First-principles data

- 1 ML H(fcc)/Ru(0001), C atom (bonded to 3 H and N; one of 3 alike) of intact adsorbed AlH3(NMe3), surface coverage 0.99 nm⁻²: r2SCAN on r2SCAN+rVV10 geometries (remark: the hole is probably overscreened in this small cell; a charge-transfer final state, so the main line may lie higher) Bader charge of C with the core hole (hole charge included) -0.82 e, adsorbate Bader electron gain in the core-hole state (overstates charge transfer) 0.64
- alpha-Al2O3 [#167], Al-site Si, spin magnetic moments of 1 and 0 μB in charge states -2 and -3, respectively: DD-r2SCAN (remark: one vibration describes it poorly; such values missed their lab check) Huang–Rhys S of the final charge state -2 after a vertical transition at the geometry of charge state -3 58, ħω_eff, charge state q = -2, along the -2/-3 configuration coordinate 43 meV, Huang–Rhys S of the final charge state -3 after a vertical transition at the geometry of charge state -2 44, ħω_eff, charge state q = -3, along the -2/-3 configuration coordinate 39 meV, PL band width W(0 K) for hole capture by the -3 state 0.59 eV
- decomposition of surface-bound Mo(CO) to surface-bound Mo and CO on Mo/N-terminated β-Mo2N(001): harmonic transition-state theory on r2SCAN+rVV10//rev-vdW-DF2 (remark: the same calculation in rev-vdW-DF2 missed its lab check on barriers; an earlier saddle may be higher) log10(kf/s⁻¹) at 200 °C 9.0, log10(kf/s⁻¹) at 300 °C 9.8, log10(kf/s⁻¹) at 400 °C 10.3, 300 °C reverse rate constant per site at unit coverages, log10(k/s⁻¹) 11.7
- wurtzite GaN [P63mc], B on Ga's site next to Mn on Ga's site, charge +1, spin 3/2, about C1 symmetry, nucleus: Ga with 4 N at 1.93 to 2.01 Å, 3.17 Å from the atom with the most spin: PBEsol on HSE06 geometries ⁶⁹Ga quadrupolar coupling constant CQ 21.6 MHz, Voronoi spin population of the atom 0.008 electrons
- the gas-phase dissociative electron attachment e⁻ + CoH(iPr-amd) → CoH⁻ + iPr-amd, iPr-amd: N,N'-diisopropylacetamidinato: ωB97M-V//ωB97X-D3(BJ) (remark: not checked against measurements; a ground state's spin is unsure) reaction threshold energy from thermochemistry at 0 K 3.03 eV
- adsorbate-free GaAs(110), etch step *GaCl2 + Cl2(g) → *GaCl2-Cl + Cl (on 1 As), where Cl is shared with Ga (Cl2 splitting its Cl-Cl bond; once the site has reacted with 2 Cl2), simulation cell of 1.35 nm²: transition-state theory on rev-vdW-DF2//r2SCAN+rVV10 (remark: not checked against measurements; a barrierless path may exist; a higher saddle may lie on the way; a lower path may exist; the molecule first splits at other atoms; the saddle covers only a later part of the step) log₁₀[k(25 °C)/s⁻¹] for crossing the barrier from the path's starting point 8.8, log₁₀[k(250 °C)/s⁻¹] for crossing the barrier from the path's starting point 10.5, log₁₀[k(600 °C)/s⁻¹] for crossing the barrier from the path's starting point 11.3
- reaction Al(acac)I* → AlI* + acac* on Al/Cu-terminated η2-CuAl(001) (axes b < c < a), acac: acetylacetonate: harmonic transition-state theory on rev-vdW-DF2 (remark: this method missed its lab check on barriers) log10(kf/s⁻¹) at 200 °C -2.4, log10(kf/s⁻¹) at 300 °C 0.7, log10(kf/s⁻¹) at 400 °C 2.9, 300 °C reverse rate constant per site at unit coverages, log10(k/s⁻¹) 7.0
- adsorbed CH3CH(CH3)NCHCH3 on Al-terminated NiAl(100): rev-vdW-DF2 d(C_ads–Al_surf), shortest 2.09 Å, d(N_ads–Al_surf), shortest 1.98 Å, d_C–C of the adsorbed species 1.53 Å, d_max(C-N) within the adsorbate 1.52 Å
- BH2OC(CF3)(CHC(CF3)(O))* → hfac* + BH2* on Rh(211), hfac: hexafluoroacetylacetonate: r2SCAN+rVV10//rev-vdW-DF2 (remark: the same calculation in rev-vdW-DF2 missed its lab check; a lower, chelated state may have been missed; the slab's lower magnetic state isn't used) forward activation barrier from the adsorbed reactant 1.34 eV
- baddeleyite-type HfO2, Hf-site Zr complexed with an interstitial N atom, charge +2, spin 1/2, about C1 symmetry, nucleus: Hf with 7 O at 2.03 to 2.43 Å, 3.28 Å from the atom with the most spin: hybrid DFT (HSE06) (remark: the isotropic part lacks core polarization) ¹⁷⁷Hf isotropic hyperfine parameter a_iso 10.1 MHz, ¹⁷⁷Hf anisotropic hyperfine parameter b (A∥ = a + 2b) 1.19 MHz
- a-In-Ga-O (cation ratio In:Ga = 1:5), O atom (bonded to 1 In and 2 Ga; 2.39 Å from the defect) at an O vacancy (charge 0; the missing O was bonded to 1 In and 2 Ga; nearest metals Ga at 1.5 Å, In at 1.8 Å, Ga at 2.3 Å, Ga at 3.2 Å and Ga at 3.4 Å): DFT (r2SCAN) (remark: not checked against measurements; a learned potential made the glass; with the core hole its sign may differ) initial-state contribution to the O 1s binding energy shift from the average over O atoms in the defect-free film 0.25 eV, initial-state O 1s core-level binding energy shift relative to the same atom in the defect-free structure 0.48 eV
- the reaction SiH3N(C(CH3)(NCH(CH3)2))(CH(CH3)2)* → iPr-amd* + SiH3* on Co/Si-terminated CoSi2(110), iPr-amd: N,N'-diisopropylacetamidinate: harmonic transition-state theory on optB88-vdW//rev-vdW-DF2 (remark: the same calculation in rev-vdW-DF2 missed its lab check on barriers; a lower, chelated state may have been missed; the path may rise further; it probably has a faster way to split; only an estimate, as no saddle converged) log10(kf/s⁻¹) at 200 °C 12.2, log10(kf/s⁻¹) at 300 °C 12.2, log10(kf/s⁻¹) at 400 °C 12.2
- substitutional chlorine impurity (Cl_O) in amorphous In-Ga-Zn-O of composition In:Ga:Zn = 1:3:6: DFT (r2SCAN) (remark: a learned potential made the glass; not checked against measurements; a lower hop is often missed; one hop doesn't show how mobile it is; the sites that gave a value needn't be typical) σ(Ea) over sites, lowest single hop of Cl, q = +1 0.87 eV
- Fe at the Mo(110)/bcc Ta(110) coincidence interface, solute coverage 1 atom per 0.63 nm², 9:8 coincidence cell, 19.5° rotation, Ta strained 1.1% and 1.1%: DFT-PBEsol (remark: the same calculation in r2SCAN missed its lab check; an idealized interface, with no sites tried inside the Ta; an atom of the conductor has entered the other material) Rice-Wang ΔW_sep per solute, solute retained on the cleaved Mo surface (< 0 embrittling) 0.02 eV
- V2AlC [#194], Ti diffusion by exchange with a vacancy, substitutional on the Al site, paired with V_Al: DFT (r2SCAN) m_Ti at the TS 0.51 Bohr magnetons, V_rel (saddle point) 1.9 Å³, shortest Ti–V separation in the transition-state geometry 2.46 Å, shortest Ti–Al separation in the transition-state geometry 2.56 Å
- amorphous In-Zn oxide (In:Zn = 1:5), Zn atom (bonded to 4 O; to 5 O without the defect; 3.05 Å from the defect) at interstitial H (charge +1; as a hydroxyl; nearest metals Zn at 2.2 Å, Zn at 2.4 Å, Zn at 2.6 Å, Zn at 2.7 Å and In at 2.8 Å): LAK on r2SCAN geometries (remark: such values missed their lab check; a learned potential made the glass; the sign means little, as η is near 1) ⁶⁷Zn quadrupolar coupling constant C_Q -17.0 MHz